Within transition-state theory on r2SCAN+rVV10 with RPBE's prefactor, a single Ti atom adsorbed at an A-type, square-microfaceted step of Co(0001) (remark: this method missed its lab check on barriers; only a scale, as the barrier is under 3 kT) is found to have a rate per path of hopping on the terrace (250 °C) of 1.6e+11 s⁻¹ and a rate per path of hopping on the terrace (400 °C) of 3e+11 s⁻¹.
The band of the skeletal bend at C bonded to three C and Pt (mixed with the rock of CH2 bonded to C and Ir; the 3rd highest in wavenumber of 3 such; one mode per cell) at the reacting site after the step Pt(MeCp)Me3 → C9H15Pt* + H* (Pt(MeCp)Me3 dissociates at a C-H bond of the ring's methyl) on bare Ir(111) (1.0 nm² cell) was studied in r2SCAN+rVV10 (remark: the product may have lower forms), where its share of the named motion in the band equals 28 %.
Within r²SCAN, cubic InAs [F-43m, cubic] (compressed along the [111] axis, cell otherwise free to relax) is found to have a true compressive stress (at 12% compressive strain) of 10.4 GPa, a true compressive stress (at 14% compressive strain) of 11.6 GPa, a true compressive stress (at 16% compressive strain) of 12.6 GPa and a true compressive stress (at 18% compressive strain) of 13.7 GPa.
H loss from Si2H6* to give SiH3SiH2* and H* on the Si-terminated (112) facet of tetragonal-phase MoSi2 already carrying 6.5 Br adatoms per nm² (simulation cell of 1.24 nm² in the surface plane) was studied in rev-vdW-DF2 (remark: the layer has a lower arrangement that the search missed; the surface itself rearranges), where its Si-H distance in the transition state (breaking bond) equals 1.63 Å, its magnitude of the transition state's imaginary frequency (rigid slab) equals 96 cm-1, its net Bader charge on the adsorbate in the transition state equals 0.01 e and its zero-point correction to the forward barrier equals -0.03 eV.
C migration by the interstitial mechanism in RhSi [Pnma] (in the fastest direction, along [100]) was studied in PBEsol + harmonic transition-state theory on rescaled r2SCAN geometries and vibrations (remark: not checked against measurements), where its log10 of the diffusivity in m²/s (100 °C) equals -21.0, its log10 of the diffusivity in m²/s (400 °C) equals -14.4, its log10 of the diffusivity in m²/s (800 °C) equals -11.4, its activation energy of diffusion (Arrhenius slope at 400 °C) equals 1.08 eV and its log10 of the diffusion prefactor D0 in m²/s (400 °C) equals -6.3.
Within GGA-PBEsol, random substitution of silicon by fluorine in cubic NiSi2 [Fm-3m, cubic] (defect-to-lattice-site ratio 2.9:100, corresponding to 4% of the silicon positions) (remark: many defects may have changed form on relaxing; not fully relaxed) is found to have a density of states at the Fermi level of 0.28 states/(eV atom).
Within PBEsol on r2SCAN geometries, diffusion of interstitial Cd in trigonal W2C [P-31m, trigonal] (remark: not checked against measurements) is found to have a migration barrier (within the (001) plane) of 1.31 eV, a migration barrier (in all three dimensions) of 3.27 eV and a solution energy at the highest saddle (against bulk Cd) of 8.36 eV.
Within B3LYP-D4/C-PCM, the Si-O acid-hydrolysis TS2 of the SiO2 cluster model SiF3-OSiH3 with H3O⁺ in water (2 further explicit waters, etchant at 1 mol/L, associative path; at this point: 2 H transfers) is found to have a Si-O distance (bond to the leaving group) of 1.768 Å and a magnitude of the imaginary frequency of 148 cm-1.